Simulation summary

PBEsol run on Sn3SeTe2 in P-3m1, +1% uniaxial strain along [0001], other dimensions held finished: lowest optical-branch frequency at the BZ center (negative for an imaginary mode) = 20.26 1/cm
r2SCAN+D3(BJ) run on octafluoronaphthalene (C10F8), at a pressure of 0.5 GPa finished: lowest optical-branch frequency at the BZ center (negative for an imaginary mode) = 30.73 1/cm